First-principles data

We ran BEEF-vdW on HgAgSCl (space group Pmma, no. 51) and found that its hole effective mass m$_h$* harmonically averaged over directions is 2.004 m₀, its Hill-averaged shear modulus G$_H$ is 4.94 GPa, its polycrystalline Young's modulus (Hill) is 13.69 GPa, its highest Γ-point phonon frequency of the simulation cell is 321.8 cm^-1, its ν$_{VRH}$ is 0.387 and its longitudinal acoustic velocity (polycrystalline average) is 2.195 km/s.
We ran r²SCAN+D3(BJ) on CdZnK$_6$H$_{10}$ (space group I$\bar{4}$2m, no. 121) and found that its hole effective mass m$_h$* harmonically averaged over directions is 2.032 m₀.